Calculated properties

r2SCAN+D3(BJ) run on Cu2TeCl6 [No. 148], two-dimensional (2D) nanosheet, 1 layer thick finished: ionization energy = 6.0 eV
r2SCAN+D3(BJ)-ATM run on (11-20)-oriented La6NbO12 surface [No. 148], film 10.2 angstroms in thickness finished: specific surface energy = 1.1 J/m2
PBEsol+DMFT run on NbV3Te8 [No. 166] finished: largest paramagnetic-state d-shell local moment at long times = 1.164 μ_B, largest instantaneous d-electron local moment = 2.193 μ_B, ratio of the quasiparticle effective mass to the band mass = 2.038
r2SCAN meta-GGA run on Ti4C2AsSe [P-6m2], neutral Ti vacancy (site 1 of 2), 32-atom cell finished: mean density of states in a window of roughly ±0.4 eV centred on E_F = 0.454 states/eV per atom
HISS run on (10-11)-oriented NbCu2 surface [No. 191], film 10.5 angstroms in thickness finished: work function φ = 4.3 eV
HSE03 run on Hf2Ni4ZnAl [No. 164] finished: computed E_gap = 0.0 eV
DFT (PBEsol) run on (110)-oriented Rh4Al surface [No. 87], film 4.2 angstroms in thickness finished: specific surface energy = 2.9 J/m2
r2SCAN meta-GGA run on Ga4Al3InAs6Sb2 [No. 8] finished: enthalpy of formation = -0.4 eV/atom
MS0 run on RhPd3As8 [No. 148], In-for-Pd substitution (In_{Pd}), site fraction 1/6 finished: mean density of states in a window of roughly ±0.4 eV centred on E_F = 0.321 states/eV per atom
DFT-LDA run on TaW3Se8 [No. 25] finished: mean density of states in a window of roughly ±0.4 eV centred on E_F = 0.292 states/eV per atom
BEEF-vdW run on (100)-oriented ScBiS3 surface [No. 11], film 18.3 angstroms in thickness finished: E_vac − E_CBM = 6.1 eV
r2SCAN+D3(BJ) run on BiSb5Se6Te3 [No. 1], neutral native Bi interstitial (Bi_{i}), 30-atom simulation cell, with respect to the elemental phases (remark: doubtful) finished: E_f = 2.0 eV